Crystal; Space group; Theory; Remark; RPA stabilisation of the most favourable antiparallel state with respect to the ferromagnet [meV per magnetic atom]
FeCN3H6S2; No. 12; derived from the RPA on the spins' coupling (on r2SCAN+U's orbitals); -; 571
γ-manganese monoselenide; -; derived from the RPA on the spins' coupling (on r2SCAN+U's orbitals); -; 57
AgMn2AlTe4; No. 82; derived from the RPA on the spins' coupling (on r2SCAN+U's orbitals); -; 30
Ni10O9(OH)2; P-3m1; derived from the RPA on the spins' coupling (on r2SCAN+U's orbitals); -; 101
CrMoO3; No. 148; derived from the RPA on the spins' coupling (on r2SCAN+U's orbitals); -; 298
Fe3O3(OH)3·H2O; No. 1; derived from the RPA on the spins' coupling (on r2SCAN+U's orbitals); -; 164
CrVO5; No. 85; derived from the RPA on the spins' coupling (on r2SCAN+U's orbitals); -; 30
SrCa3Cr4O8; P4/mmm; derived from the RPA on the spins' coupling (on r2SCAN+U's orbitals); -; 333
AlCr7O12; No. 143; derived from the RPA on the spins' coupling (on r2SCAN+U's orbitals); -; 102
AlCrO3; R-3; derived from the RPA on the spins' coupling (on r2SCAN+U's orbitals); -; 73
AgMn2InTe4; I-42m; derived from the RPA on the spins' coupling (on r2SCAN+U's orbitals); -; 27
Fe12O15(OH)6·H2O; C2; derived from the RPA on the spins' coupling (on r2SCAN+U's orbitals); -; 208
LiV2OF7; No. 12; derived from the RPA on the spins' coupling (on r2SCAN+U's orbitals); -; 59
(H3O)Fe2O(AsF6)4F; No. 6; derived from the RPA on the spins' coupling (on r2SCAN+U's orbitals); -; 200
Cu3Mo2O9; No. 2; derived from the RPA on the spins' coupling (on r2SCAN+U's orbitals); -; 7
Fe2O2(OH)2·H2O; No. 4; derived from the RPA on the spins' coupling (on r2SCAN+U's orbitals); -; 162
Cr2Mo4O9; No. 165; derived from the RPA on the spins' coupling (on r2SCAN+U's orbitals); -; 354
LiV6OF23; No. 8; derived from the RPA on the spins' coupling (on r2SCAN+U's orbitals); -; 41
BaFe2O3(OH)2·7H2O; No. 2; derived from the RPA on the spins' coupling (on r2SCAN+U's orbitals); -; 251
FeIn2AlO6; No. 59; derived from the RPA on the spins' coupling (on r2SCAN+U's orbitals); -; 87
Mg6Mo2O9; No. 162; derived from the RPA on the spins' coupling (on r2SCAN+U's orbitals); -; 475
Ga2Mo4O9; No. 165; derived from the RPA on the spins' coupling (on r2SCAN+U's orbitals); -; 417
Na4Li2Co2O5; No. 136; derived from the RPA on the spins' coupling (on r2SCAN+U's orbitals); -; 110
MgMo2O4; No. 227; derived from the RPA on the spins' coupling (on r2SCAN+U's orbitals); -; 328
Fe2OCl4; C2/m; derived from the RPA on the spins' coupling (on r2SCAN+U's orbitals); -; 232
LaNdMn2As2Te2; No. 156; derived from the RPA on the spins' coupling (on r2SCAN+U's orbitals); -; 190
chromic oxide; No. 155; derived from the RPA on the spins' coupling (on r2SCAN+U's orbitals); -; 86
LaMnAsTe; Pmmn; derived from the RPA on the spins' coupling (on r2SCAN+U's orbitals); -; 248
Co(H2PO2)Cl·H2O; No. 61; derived from the RPA on the spins' coupling (on r2SCAN+U's orbitals); too small to rank the orders; 3
4H-barium manganese trioxide; -; derived from the RPA on the spins' coupling (on r2SCAN+U's orbitals); -; 99
Al2Mo4O9; No. 147; derived from the RPA on the spins' coupling (on r2SCAN+U's orbitals); -; 680
GaMoO3; No. 148; derived from the RPA on the spins' coupling (on r2SCAN+U's orbitals); -; 503